Calculations on the (30-32) surface of NiZn2 in P-62m (no spin) with r2SCAN yield a γ_surf of 1.39 J m⁻².
Calculations on K2Pb2O3 in I2_13 with r2SCAN, over all directions yield an electron effective mass m* of 0.48 m₀.
Calculations on Pt3AsTe5 in P31m with r2SCAN yield an E_form of -0.40 eV/atom.
With r2SCAN+rVV10, we obtain for InZrTe in P4/nmm a modulus of elasticity in shear of 51 GPa and a Young's modulus (Y) of 129 GPa.